formula & symmetry & system & functional & remark & result \\
\hline
(101)-oriented alpha-cristobalite SiO$_{2}$ with 4.9 Q3 Si-OH surface sites per nm² & - & gain peak (mostly the O-H stretch of hydrogen-bonded OH bonded to Si; the higher in wavenumber of 2 such) in the infrared difference spectrum (after less before, reacting groups only, field normal to the surface, 20 cm-1 line width) of the step O-H* + HfCp(NMe2)3 → O-Hf(C5H5)(NMe2)2* + HNMe2, cell covering 1.6 square nanometres & r2SCAN+rVV10 & such values missed their lab check in r2SCAN+rVV10; the product may have lower forms & wave number (harmonic) 3538 1/cm \\
β-Si$_{3}$N$_{4}$(0001) with NH$_{2}$ and NH coverages of 6.0 and 6.0 nm⁻² & - & band of the symmetric B-H stretch of BH2 bonded to B and N (2 modes per cell) at the reacting site after the step N-H* + B2H6 → N-B2H5* + H2, cell covering 1.5 square nanometres & rev-vdW-DF2 & such values missed their lab check in r2SCAN+rVV10; the product may have lower forms & intensity-weighted average harmonic wavenumber 2458 1/cm \\
α-germanium & - & tin at a substitutional site adjacent to lithium in an interstitial position, at the measured lattice, charge +1, C2v symmetry, local vibrational mode: the 3rd highest of 3 & PBEsol & - & ω$_{harm}$ (64-site cell, 1 k-point) 338 1/cm \\
clean Mo(110) & - & band of the antisymmetric Mo-C stretch of C bonded to three Mo and O (mixed with the skeletal bend at C bonded to three Mo and O; one mode per cell) at the reacting site after the step W(CO)6 → W(CO)5* + CO*, cell covering 1.1 square nanometres & rev-vdW-DF2 & such values missed their lab check in r2SCAN+rVV10; the product may have lower forms & wave number (harmonic) 308 1/cm \\
clean Co(0001) & - & band of the Co-S stretch of S bonded to C and three Co (mixed with the skeletal bend at S bonded to C and three Co; skeletal bend at Co bonded to 9 Co and S; the higher in wavenumber of 2 such; one mode per cell) at the reacting site after the step EtSH → SEt* + H* (EtSH dissociates at a bond to H), cell covering 0.8 square nanometres & rev-vdW-DF2 & such values missed their lab check in r2SCAN+rVV10; the product may have lower forms & wave number (harmonic) 374 1/cm \\
clean Ru(0001) & - & band of the antisymmetric deformation of CH3 bonded to three Ru (6 modes per cell) at the reacting site after the step AlMe2* → AlMe* + Me* (earlier: AlMe3 monomer dissociates at its bond to Me), cell covering 1.0 square nanometres & r2SCAN+rVV10 & such values missed their lab check in r2SCAN+rVV10; one Me had left the Al atom beforehand, which the equation doesn't show; the product may have lower forms & intensity-weighted average harmonic wavenumber 1320 1/cm; ω$_{harm}$ (D in place of H) 958 1/cm \\
hydroxylated α-Al2O3(1-102), with 4.1 terminal OH and 4.1 bridging OH per nm² & - & band of the O-H stretch of hydrogen-bonded OH bonded to three Al (3 modes per cell) at the reacting site before the step O-H* + SiMe3(NMe2) → O-SiMe3* + HNMe2, 1.2 nm² cell & r2SCAN+rVV10 & such values missed their lab check in r2SCAN+rVV10 & intensity-weighted average harmonic wavenumber 2858 1/cm; ω$_{harm}$ (D in place of H) 2089 1/cm \\
otherwise hydrogen-terminated Si(111) surface & - & band of the Si-H stretch of SiH bonded to three Si (2 modes per cell) at the reacting site after the step SiHCl3(g) → SiHCl2* + Cl* (at two neighbouring top atoms (bare Si and bare Si)), cell covering 1.2 square nanometres & r2SCAN+rVV10 & the product may have lower forms & intensity-weighted average harmonic wavenumber 2184 1/cm; anharmonic wavenumber estimated from a Morse potential 2106 1/cm; ω$_{harm}$ (D in place of H) 1570 1/cm \\
4H-SiC & P63mc & Ga on Si's site next to P on C's site, 4H polytype, charge 0, Cs symmetry, local vibrational mode: the only one, in a phonon gap & RPBE at r2SCAN's lattice & its lab check passed, but had no case like this & wave number within the harmonic approximation 633 1/cm \\
hydroxylated monoclinic HfO$_{2}$($\bar{1}$11) slab carrying 2.3 bridging and 2.3 terminal OH groups per square nanometer & - & band of the antisymmetric Hf-O stretch of O bonded to two Hf (one mode per cell) at the reacting site after the step O-H* + Hf(OMe)4 → O-Hf(OMe)3* + MeOH, cell covering 1.3 square nanometres & r2SCAN+rVV10 & such values missed their lab check in r2SCAN+rVV10; the product may have lower forms & wave number (harmonic) 700 1/cm \\
cassiterite (tin dioxide) & - & substitutional gallium on the tin site adjacent to substitutional nitrogen on the oxygen site, charge +4, C1 symmetry, local vibrational mode: the 2nd highest of 4 found about its light atoms, an asymmetric O-N-O stretch & RPBE at r2SCAN's lattice & its lab check passed, but had no case like this & wave number within the harmonic approximation 1128 1/cm \\
amorphous InGaZnO$_{4}$ slab bearing 6.9 OH per square nanometer of surface & - & band of the symmetric Mo-O stretch of O bonded to Ga and Mo (mixed with the Ga-O stretch of O bonded to Ga and Mo; one mode per cell) at the reacting site after the step O-H* + O-MoO2Cl* → (O)2MoO2* + HCl (earlier: MoO2Cl2 binds at O-H and loses Cl as HCl), cell covering 1.2 square nanometres & PBEsol & such values missed their lab check in r2SCAN+rVV10; one small patch, and a learned potential made the glass; the product may have lower forms & wave number (harmonic) 816 1/cm \\
adsorbate-free AlN(10$\bar{1}$0) & - & band of the C-H stretch of CH3 bonded to N (the 3rd highest in wavenumber of 6 such; one mode per cell) at the reacting site after the step Hf(NMe2)4 → Hf(NMe2)3* + NMe2*, cell covering 0.9 square nanometres & HSE06-D3(BJ) & the product may have lower forms & wave number (harmonic) 3116 1/cm \\
clean Ir(111) & - & band of the rock of CH2 bonded to C and Ir (mixed with the rock of CH3 bonded to C; one mode per cell) at the reacting site before the step ZnEt* → Zn* + Et* (earlier: ZnEt2 dissociates at its bond to Et), cell covering 1.0 square nanometres & rev-vdW-DF2 & such values missed their lab check in r2SCAN+rVV10 & wave number (harmonic) 647 1/cm \\
beta-Ga2O3 & C2/m & Li on Ga's site next to Si on Ga's site, charge -1, at a 4-fold site of Ga and a 6-fold site of Ga, C1 symmetry, local vibrational mode: the 2nd highest of 4, mainly a stretch of O-Si & HSE06 at r2SCAN's lattice & its lab check passed, but had no case like this & wave number within the harmonic approximation 880 1/cm \\
hydroxylated hexagonal La2O3(0001), with 10.0 OH per nm² & - & band of the antisymmetric Si-C stretch of CH3 bonded to Si (mixed with the rock of CH3 bonded to Si; 2 modes per cell) at the reacting site after the step O-H* + SiMe3(NMe2) → O-SiMe3* + HNMe2, 1.2 nm² cell & r2SCAN+rVV10 & such values missed their lab check in r2SCAN+rVV10; one of several forms of this termination; the product may have lower forms & intensity-weighted average harmonic wavenumber 670 1/cm; ω$_{harm}$ (D in place of H) 550 1/cm \\
cubic BAs & F-43m & As on B's site next to interstitial H, charge -1, C3v symmetry, local vibrational mode: the highest of 2, mainly a stretch of As-H & r2SCAN & - & wave number within the harmonic approximation 1855 1/cm; ω$_{harm}$ (64-site cell, 1 k-point) 1824 1/cm; harmonic vibrational frequency of the deuterated defect (H → D) 1317 1/cm \\